Simulation summary

When In4AlAs4Sb (Imm2, #44) is calculated with PBEsol, the volume is 28 Å³ per atom. We ran r2SCAN on CsSbTe2 (R3m) (+1.2% shear strain between [0001] and [11-20]) (remark: doubtful) and found that its hole mass (harmonic mean over directions) is 1.397 m_e. We ran HSE06 on Sn2CdO3 (P21/m, #11) and found that its computed smallest direct gap is 0.723 eV. We ran HSE06+D3(BJ) on CuP2VS6 (P2/c, #13) (remark: not the ground state) and found that its largest spin moment on one atom is 1.904 μB. We ran AM05+U on ScNiSb (F-43m, #216) (in the LuNiSb lattice) and found that its Poisson's ratio (Hill average) is 0.209, its longitudinal speed of sound in a polycrystal is 4.935 km/s, its transverse speed of sound in a polycrystal is 2.992 km/s and its elastic Debye temperature is 367.6 K. We ran PBEsol on NbNi3 (R-3m, #166) and found that its density of states within about 0.4 eV of the Fermi level is 0.830 states/eV per atom and its energy relative to the I4/mmm structure is 36.08 meV/atom. When Hf4NbWN6 (Amm2) is calculated with PET-OMat-S (machine-learned potential), the lowest optical phonon at the zone centre (negative if imaginary) is 120.5 cm⁻¹. When Au4MnSe4 (I-42m) (on the lattice of Au4MnTe4) is calculated with r2SCAN+rVV10, the net moment is 0.4 μB per atom.